First-principles data

Calculations on HfSe3TeV (P3m1) with HSE06+D3(BJ) yield a net moment of 0.18 μB per atom.

With PET-MAD-S 1.6 (machine-learned potential), we obtain for La2Rh (R-3m) (ε_biax = -2.4% in the (0001) plane, all other strains zero) a lowest optical phonon at the zone centre (negative if imaginary) of 74.64 cm⁻¹.

As measured, unstrained GaAs0.5Sb0.5 (alloy, F-43m) has a band gap of 0.81 eV. With HSE06, we obtain for Ga2AsSb (Cm) (+3% uniaxial strain along [100], other dimensions held) a calculated smallest direct gap of 0.478 eV.

With PBEsol, we obtain for HfMoP4Ta2 (Pmm2) (remark: without LO-TO splitting) a top optical phonon of 391 cm⁻¹.

With HSE06, we obtain for BaHfAs2O8 (C2/m) (at 4 GPa) a calculated smallest direct gap of 6.075 eV.

In experiments on MgGeP2 (sphalerite, F-43m), the band gap is 2.0 eV. Calculations on chalcopyrite magnesium germanium phosphide with LDA yield a calculated smallest direct gap of 1.259 eV.

With MS-B86bl, we obtain for AlCuRh2 (P4mm) a density of states within about 0.2 eV of the Fermi level of 0.816 states/eV per atom and a mean Fermi velocity of 3.099 10⁵ m/s.

Calculations on CdInPd10 (C2/m) with PET-OMAD-S (machine-learned potential) yield a transverse speed of sound in a polycrystal of 2.031 km/s and an elastic Debye temperature of 275.4 K.

Calculations on BaSrCu2Si2 (P-3m1) with PBEsol yield a resistivity at 300 K of 27.0 μΩ cm.

Calculations on AlCaMgSi2 (I-4m2) (in the unit cell of CaMgGa2Al) with r2SCAN yield a mean distance to the nearest neighbour of 2.723 Å and a mean distance from the Si site to its 5 nearest neighbours of 2.636 Å.

Calculations on Cs2KLa3Se6 (C2/m) with HSE06 yield a calculated band gap of 3.01 eV.

With WC, we obtain for Cd2MgS3 (P3m1) (+2.4% isotropic strain within the (0001) plane) a hole mass (harmonic mean over directions) of 0.433 m_e.